First-principles data

tetragonal Ba2SrGaO (P4/mmm); PBEsol; average DOS within approximately ±0.4 eV of the Fermi level 0.668 states/eV per atom; Voigt–Reuss–Hill shear modulus 22.04 GPa; isotropic Young's modulus in the Voigt–Reuss–Hill (VRH) scheme 55.52 GPa; elastic stiffness constant C11 66.35 GPa; elastic stiffness constant C12 15.57 GPa; elastic stiffness constant C13 28.42 GPa
tetragonal Mg2YPd5 (I4/mmm), Cd_Mg, site fraction 1/8; PBEsol; average DOS within approximately ±0.4 eV of the Fermi level 0.344 states/eV per atom
orthorhombic Ba5Rh2Au (Fmmm), Ga_Au, site fraction 1/4; HSE06; average DOS within approximately ±0.4 eV of the Fermi level 0.511 states/eV per atom
tetragonal CuAl4 (I4/mmm), Ge_Al (next to 12 Al), site fraction 1/20; r2SCAN; average DOS within approximately ±0.4 eV of the Fermi level 0.310 states/eV per atom